polar orthorhombic HfO2 (space group 29) with a cation-site Ti fraction of 6.25%, (001) film, ε_xx = ε_yy = -3%, single SQS cell (Hf30Ti2O64) | r2SCAN (remark: not checked against measurements) | theoretical band gap (counting any defect levels): 3.40 eV